Simulation summary

monoclinic CaGa4O7 (No. 15), P substitutional on O (P_O) (site 1 of 4), 1 in 14
functional: hybrid DFT (HSE06)
remark: doubtful: the k-mesh, or the interpolation on it, may be too coarse
computed widest gap near the Fermi level: 0.956 eV
net spin moment of the cell: 0.000 μB
largest spin moment on one atom: 0.000 μB

monoclinic GeNO2 (No. 6), P substitutional on Ge (P_Ge) (site 2 of 2), 1 in 8
functional: HSE06+D3(BJ)
computed widest gap near the Fermi level: 4.571 eV
computed gap between filled and empty levels: 0.000 eV